Calculations on Be3MgSeTe3 (R3m, no. 160) (ε_[0001] = -1.6%, uniaxial) with HSE06 yield an average transverse strain of 0.361 %. With LDA, we obtain for V2Cr3 (I4/mmm, no. 139) (+0.5% (110) biaxial strain) a density of states within about 0.2 eV of the Fermi energy of 0.622 states/eV per atom, an elastic strain energy of 0.625 meV atom⁻¹ and a direction-averaged in-plane stress σip (positive for tension) of 1.750 GPa. With HSE06+D3(BJ), we obtain for PrHI2 (P63/mmc, no. 194) a largest local spin magnetic moment μ_spin of 1.979 Bohr magnetons. With HSE06, we obtain for Y2Au2Te (Amm2) a volume per atom of 26.7 Å3/atom. Calculations on CoIn2 (I4/mcm) with r2SCAN (remark: doubtful) yield a lowest q = 0 optical phonon frequency ν_opt (minus sign if imaginary) of 25.73 cm-1. Calculations on CsBe4P3 (P4/mmm, no. 123) with GAM (remark: doubtful) yield a static k value of 14.7. Calculations on MoRu2 (P-6m2, no. 187) with PBEsol yield a bulk resistivity × MFP, c direction of 8.563 10⁻¹⁶ Ω m². With r2SCAN, we obtain for BaSr2O3 (P-3m1, no. 164) a computed lowest direct band-gap energy E_dir of 3.175 eV. Calculations on ScInAl2N4 (P-4m2, no. 115) (+0.8% (001) biaxial strain) with HSE06 yield a volume per atom of 12.6 Å3/atom. Calculations on LiTaRuGe (F-43m, no. 216) (in the unit cell of LiTaRuSn) with PBEsol+DMFT yield a maximum long-time d-shell magnetic moment in the paramagnetic phase of 0.064 Bohr magnetons and a maximum instantaneous local moment of a d shell of 1.489 Bohr magnetons. Calculations on YLuPSbO8 (I-4m2) with r2SCAN yield a hole effective mass (harmonic mean over directions) of 4.514 m₀. With PBEsol, we obtain for HfNb5Pd2 (Immm, no. 71) (+2% (100) biaxial strain) (remark: without LO-TO splitting) a highest optical phonon frequency at Γ of 217 cm-1. Calculations on MoN (P63/mmc, no. 194) ([0001] axis strained by +1.5%, remaining dimensions unchanged) with PBEsol yield a density of states within about 0.2 eV of the Fermi energy of 0.386 states/eV per atom, an elastic strain energy of 5.573 meV atom⁻¹ and a uniaxial stress (tension positive) of 11.87 GPa. Calculations on ZrNi2Cu (P4/mmm, no. 123) with MACE-MPA-0 (machine-learned potential) yield a volume per atom of 14.1 Å3/atom. With PBEsol0, we obtain for RbCrS2 (R3m) (-1% biaxial strain in the (10-10) plane) a volume per atom of 20.6 Å3/atom. With PBEsol, we obtain for RbYIn2I6 (R3, no. 146) a lowest q = 0 optical phonon frequency ν_opt (minus sign if imaginary) of 24.31 cm-1, a mean clamped-ion dielectric constant of 4.752 and a directionally averaged long-wavelength refractive index of 2.180.